First-principles data

According to GW (G₀W₀@r2SCAN), 1T-HfSe2 (P-3m1) (at 1 GPa) has a calculated band gap of 1.19 eV. When HfSe2 (CdI2 type, P-3m1) at ambient pressure is measured, the band gap is 1.13 eV (indirect, optical absorption). According to LDA, Sc3Au2Cu (P4/mmm) has an atomic volume of 17.6 Å³ per atom. According to PET-OMAD-S+D3(BJ) (machine-learned potential), SO3 (Pnna) has an average κ_L at room temperature of 17.52 W/m-K and a Tr(κ_L)/3 at room temperature with zero isotopic mass variance of 17.56 W/m-K. According to LDA, Sc2HfCu (P4/mmm) (-0.5% uniaxial strain along [001]) has a calculated band gap of 0.00 eV. According to r²SCAN, Pb2FeNbO6 (P4/mmm) has an enthalpy of formation of -1.93 eV per atom. According to LDA, ordered TiPtGe0.5Si0.5 (R3m) has an orientationally averaged effective hole mass (harmonic average) of 0.719 m_0. At the PBEsol level, SnPbMg2SeTe3 (Pm) shows an atomic volume of 32.4 Å³ per atom. At the rVV10 level, NbReMo2Se8 (Pmm2) (+1.5% biaxial strain in the (010) plane) shows an atomic volume of 21.9 Å³ per atom. At the r²SCAN level, CdAg2SnTe4 (I-42m) shows a D_calc of 5.850 g cm⁻³, an average nearest-neighbor distance ⟨d_NN⟩ of 2.792 angstrom, a unit-cell parameter a of 6.458 angstrom and a ⟨d⟩ from the Cd site to its 4 NNs of 2.865 angstrom. According to LDA (VWN), K2MgCdP2 (P-4m2) (on the lattice of K2MgCdAs2) has a calculated band gap of 0.59 eV. At the rVV10 level, BeZnAt4 (C2) shows a frequency of the highest optical mode at Γ in the computed cell of 375.5 1/cm and a mixing energy relative to BeAt2 and ZnAt2 in the Ibam structure of 8.463 meV atom⁻¹. At the HSE06+D3(BJ) level, NbWS4 (P2/m) (remark: doubtful: the cell and its end members may not have kept one structure) shows a mixing energy relative to NbS2 and WS2 in the R-3m structure of 6.670 meV atom⁻¹. At the r²SCAN level, NaHClBr (Cm) (+1.5% biaxial strain in the (100) plane) shows an ε_s of 6.9. According to r²SCAN, V2WRh (P4/mmm) has a D(E) averaged from about 0.2 eV below to about 0.2 eV above E_F of 1.062 states/eV per atom, a Drude ħω_p (rms average over x, y and z) of 4.244 eV, a Drude plasma frequency for light polarized in the basal plane of 4.407 eV, a free-carrier plasma energy in the c direction of 3.899 eV, a ⟨ρλ⟩ (orientational average) of 8.506 10⁻¹⁶ Ω m² and a basal-plane resistivity scaling figure of merit (ρ_0λ) of 7.880 10⁻¹⁶ Ω m². At the PBEsol level, Au2CrO2 (P-3m1) (-1% biaxial strain in the (0001) plane) (remark: doubtful) shows a D(E) averaged from about 0.2 eV below to about 0.2 eV above E_F of 0.527 states/eV per atom. According to PBEsol, Ba3HfZrTiO9 (P3m1) has a Debye temperature from elastic wave velocities of 531.8 K. According to r²SCAN, Ga7P3N2Sb2 (R3m) has a frequency of the lowest Γ-point optical mode (negative values denote imaginary frequencies) of 34.03 1/cm. According to HSE06, Hf2CuC (P63/mmc) has a D(E) averaged from about 0.2 eV below to about 0.2 eV above E_F of 0.516 states/eV per atom. At the SCAN+rVV10 level, ordered Rb0.5K0.5AuSe0.5S0.5 (Amm2) (+1% biaxial strain in the (001) plane) shows an energy relative to the unstrained structure of 0.515 meV atom⁻¹ and a mean in-plane normal stress in the tension-positive convention of 0.319 GPa. At the HSE06 level, LaCrSi2 (Cmcm) (remark: not the ground state) shows a D(E) averaged from about 0.2 eV below to about 0.2 eV above E_F of 0.301 states/eV per atom, a spin polarization near E_F of -17.18 % and a maximum local spin moment of 3.323 Bohr magnetons. At the r2SCAN+rVV10 level, ordered Si0.1Ge0.9 (Cm) shows a calculated band gap of 0.58 eV. According to mBJ, In6WO12 (R-3) (-1.2% uniaxial strain along [0001]) has a calculated direct band gap of 4.119 eV. At the r²SCAN level, Ti5Al2 (C2/m) (at 12 GPa) shows a maximum first-shell bond length around aluminum of 2.877 angstrom and a volume change of -8.336 %. At the PBEsol level, ZrNiCuAl (P-3m1) shows a S-wave velocity of the polycrystalline material of 3.256 km s⁻¹ and a Debye temperature from elastic wave velocities of 442.1 K.